Crystal & Space group & Theory & Result \\
\hline
Sc3PtAuIn3 & P-6 & r²SCAN & interband imaginary permittivity ε″ at 0.5 eV 39; interband imaginary permittivity ε″ at 0.75 eV 45; interband imaginary permittivity ε″ at 1 eV 46; interband imaginary permittivity ε″ at 1.25 eV 36; interband imaginary permittivity ε″ at 1.5 eV 27; interband imaginary permittivity ε″ at 2 eV 19 \\
CaRhPtGe2 & I-4m2 & r²SCAN & interband imaginary permittivity ε″ at 0.5 eV 42; interband imaginary permittivity ε″ at 0.75 eV 45; interband imaginary permittivity ε″ at 1 eV 28; interband imaginary permittivity ε″ at 1.25 eV 20; interband imaginary permittivity ε″ at 1.5 eV 17; interband imaginary permittivity ε″ at 2 eV 15 \\
CaPt4Sn3Sr2 & P-4m2 & r²SCAN & interband imaginary permittivity ε″ at 3 eV 8.7; interband imaginary permittivity ε″ at 5 eV 5.6 \\
filled β-Mn-type Mo3NNi2 & - & r²SCAN & interband imaginary permittivity ε″ at 0.5 eV 97; interband imaginary permittivity ε″ at 0.75 eV 73; interband imaginary permittivity ε″ at 1 eV 57; interband imaginary permittivity ε″ at 1.25 eV 51; interband imaginary permittivity ε″ at 1.5 eV 46; interband imaginary permittivity ε″ at 2 eV 39 \\